formula & case & theory & remark & relaxation volume (charge state +2, electron reservoir at the VBM) [Å3] & relaxation volume in charge state +2 with the Fermi level at the conduction band minimum [Å3] & linear strain dependence of the formation energy under in-plane biaxial tension on (001), defect charge +2, Fermi level pinned at the valence band edge [meV/%] & minimum ∂E$_{form}$/∂ε over orientations, uniaxial tension along [100] with lateral relaxation, charge state +2, Fermi level at E$_{v}$ [meV/%] & maximum strain derivative of the defect formation energy over orientations, uniaxial tension along [100], charge state +2, Fermi level at the VBM [meV/%] \\
\hline
4H-carborundum & vacancy–vacancy complex (V$_{C}$–V$_{C}$), lowest-energy configuration for each charge state & DD-r²SCAN & not checked against measurements & -1.8 & -0.8 & 231 & 36 & 120 \\